| compound | space group | case | method | calculated band gap [eV] | lab value |
|---|---|---|---|---|---|
| Mg2GeZnO4 | Pmm2, orthorhombic | at the lattice parameters of Mg2SnZnO4 | QSGW | 3.36 | - |
| Tl4BiSb3 (thallium bismuth antimonide) | I4/mmm, tetragonal | - | v2-sregTM | 0.00 | - |
| Sr2GeO4 | Fddd, orthorhombic | - | PBEsol | 3.49 | - |
| LuCuO2 | R-3m | - | HSE06 | 3.86 | - |
| open-framework Si (Si24) | - | +1.6% [010] uniaxial strain, lateral dimensions fixed | DD-r2SCANH | 1.14 | unstrained Si (open-framework Si24, Cmcm): band gap = 1.3 eV (quasidirect) |
| NaBaSF | P4/nmm | +3.6% uniaxial strain along [001] | HSE06 | 4.24 | - |
| ZrNi3B (zirconium nickel boride) | Pm-3m, cubic | - | LDA | 0.00 | - |
| BeCd2STe2 | P63mc, hexagonal | - | r²SCAN | 0.78 | - |